Simulation summary

[DFT-LDA] Cs1 F6 Na1 Pb1 (P312, No. 149), In_Pb, 25% In: net spin magnetization integrated over the cell = 1 μ_B, largest atomic spin magnetic moment = 0.149 μ_B